First-principles data

r²SCAN+rVV10 predicts that Ba2 In1 Se4 (P-1) has a band centre from the valence band top (filled shells, Se 4p) of -1.77 eV.
DFT-r2SCAN predicts that Ba1 Pd1 Si4 (C2/m) has a shear modulus of 48.2 GPa, a Young's modulus of 116 GPa, a Poisson ratio of 0.20, a density of 4.81 g/cm³, a hydrostatic bulk modulus of 62.9 GPa and a universal anisotropy index of 0.40.
DFT-r2SCAN predicts that Fe5 Ga1 (C2/m) has an elastic constant (C46) of 23.4 GPa.
r²SCAN+rVV10 gives Ag1 K1 S1 Se1 Te1 Zr1 (P2₁/m) an energy above hull of 7 meV/atom, a cohesive energy of 4.28 eV/atom, a density of 5.08 g/cm³ and a formation energy with spin-orbit coupling of -1.217 eV/atom.